## HfTiN2 in P4/mmm, +2.4% shear strain between [100] and [001]
DFT (r2SCAN) results
DOS within ~0.2 eV of EF: 0.396 states/eV per atom
average band velocity magnitude at EF: 7.580 10⁵ m/s
strain energy: 2.684 meV atom⁻¹
shearing stress (τ): 3.510 GPa

## MgPtAgGa in F-43m
TPSS results
DOS within ~0.2 eV of EF: 0.317 states/eV per atom
average band velocity magnitude at EF: 10.29 10⁵ m/s

## TiWCo2 in P4/mmm
revPBE results
DOS within ~0.2 eV of EF: 0.969 states/eV per atom
average band velocity magnitude at EF: 3.022 10⁵ m/s

## Ag3Bi in Pm-3m
DFT (PBE) results
DOS within ~0.2 eV of EF: 0.308 states/eV per atom
average band velocity magnitude at EF: 10.63 10⁵ m/s

## Sr2TiRuO6 in I4/m, (001) biaxial strain, ε∥ = +1.6%, ε⊥ = 0
DFT (PBEsol) results
remark: doubtful: the run may have ended in a false, metastable or unconverged electronic or spin state
DOS within ~0.2 eV of EF: 0.570 states/eV per atom
largest single-site spin moment (m_max): 0.001 μ_B

## CoCuAl2 in Pmc21
DFT (PBEsol) results
DOS within ~0.2 eV of EF: 0.428 states/eV per atom

## NiAg in R-3m
DFT (PBEsol) results
remark: doubtful
DOS within ~0.2 eV of EF: 0.997 states/eV per atom
spin polarisation in the vicinity of the Fermi level: -38.19 %

## HfTi3Si3Ge in Pm
DFT (PBEsol) results
DOS within ~0.2 eV of EF: 0.288 states/eV per atom

## CoNi3Ge2Si2 in Pm
MS2 results
DOS within ~0.2 eV of EF: 0.282 states/eV per atom

## GeSb2Se2Te2 in R-3m
TPSS results
DOS within ~0.2 eV of EF: 0.437 states/eV per atom

## hexagonal close-packed Y, under 6 GPa
revPBE results
DOS within ~0.2 eV of EF: 1.788 states/eV per atom

## TaW2Mo2 in Cm, [010]–[100] shear strain: +1.12%
DFT (PBE) results
DOS within ~0.2 eV of EF: 0.424 states/eV per atom
strain energy: 0.711 meV atom⁻¹
shearing stress (τ): 1.244 GPa

## IrWO5 in Amm2, uniaxially strained by -2% along [010]
DFT (r2SCAN) results
DOS within ~0.2 eV of EF: 0.236 states/eV per atom
strain energy: 7.163 meV atom⁻¹
uniaxial normal stress (compression negative): -8.732 GPa

## Hf2TaTiN4 in Cmmm
DFT (PBEsol) results
DOS within ~0.2 eV of EF: 0.394 states/eV per atom

## PbCaW2S6 in P4/mmm
DFT (LDA) results
remark: doubtful
DOS within ~0.2 eV of EF: 0.378 states/eV per atom

## HfZrN2 in P4/mmm
AM05 results
DOS within ~0.2 eV of EF: 0.309 states/eV per atom